First-principles data

elementary step AlH(dmap)(ads) → AlH(ads) + dmap(ads) on Ni2Al3(10-11) with Al termination, dmap: 1-dimethylamino-2-propoxide by rev-vdW-DF2 (remark: DFT didn't follow the whole path) => length of the breaking Al-N bond in the transition state 3.27 Å, TS imaginary mode frequency with a frozen slab (absolute value) 28 cm^-1, q_ads(TS), net Bader charge -1.38 e, ΔE_ZPE‡ for the forward reaction -0.10 eV